Calculated properties

Li3Ga2 (R-3m), (0001) surface, 4.6 Å film
functional: r2SCAN meta-GGA
average DOS within approximately ±0.2 eV of the Fermi level: 0.545 states/eV per atom

rutile VO2 (P42/mnm)
functional: DFT-LDA
average DOS within approximately ±0.2 eV of the Fermi level: 0.538 states/eV per atom
degree of spin polarisation around EF: 85.54 %
highest spin moment of any atom: 1.120 μ_B

(110)-oriented NiCu surface (C2/m), 9.6 Å thick layer
functional: GGA-PBE
average DOS within approximately ±0.2 eV of the Fermi level: 1.188 states/eV per atom
degree of spin polarisation around EF: -60.83 %
highest spin moment of any atom: 0.528 μ_B

(0001)-oriented Cu₃Sn surface (P6₃/mmc), 10.8 Å thick layer
functional: PBEsol+D3
average DOS within approximately ±0.2 eV of the Fermi level: 0.399 states/eV per atom

(10-10)-oriented L1₁-ordered PtCu surface, 6.3 Å thick layer
functional: GGA-PBEsol
average DOS within approximately ±0.2 eV of the Fermi level: 0.857 states/eV per atom

W2Mo5, (0001) film, about 13 Å thick ({111} on the underlying cubic axes), with Ta for the outermost Mo
functional: GGA-PBE
average DOS within approximately ±0.2 eV of the Fermi level: 0.789 states/eV per atom

C14 Mg2Y (P63/mmc), (10-10) surface, 10.4 Å film
functional: GGA-PBE
average DOS within approximately ±0.2 eV of the Fermi level: 1.031 states/eV per atom

WTiO4 (Pmn21), (100) surface, 4.3 Å film
functional: r2SCAN meta-GGA
average DOS within approximately ±0.2 eV of the Fermi level: 0.333 states/eV per atom